First-principles data

When the magnesium rhodium copper boride MgRh2CuB (P4/mmm) is calculated with HSE06 hybrid DFT, the volume is 13.0 Å³ per atom.
We ran MACE-MPA-0 (machine-learned potential) on the Ni-Au-Ag compound Ni5AuAg2 (Fmm2) and found that its aggregate shear-wave velocity V_S is 2.001 km/s and its Debye temperature (elastic) is 281.1 K.
We ran evGW0@r2SCAN on Sr2HfZrO6 (I4/m) and found that its calculated E_gap is 6.05 eV.
We ran HSE12s+SOC on Na3TeO3F3 (R3) and found that its calculated E_gap is 4.95 eV.
When δ-AuSn (P63/mmc) (-2.4% biaxial strain in the (0001) plane) is calculated with HSE06 hybrid DFT, the calculated E_gap is 0.00 eV. As measured, unstrained AuSn (B8_1, P63/mmc) has a band gap of 0 eV (a metal, no gap).
We ran GFN1-xTB (tight binding) on GaAl5PAs5 (P3m1) and found that its G_H is 30.05 GPa, its Young's modulus (Voigt–Reuss–Hill average) is 78.30 GPa, its elastic modulus C11 is 110.2 GPa, its elastic modulus C12 is 51.13 GPa, its elastic modulus C13 is 34.92 GPa and its elastic modulus C33 is 133.0 GPa.
We ran GLLB-SC on B3As2Sb (P3m1) (under biaxial strain of -0.75% in the (10-10) plane) and found that its calculated minimum direct energy gap is 1.747 eV.
We ran HSE06 hybrid DFT on Li3MoSe3F3 (R3) and found that its volume is 16.9 Å³ per atom.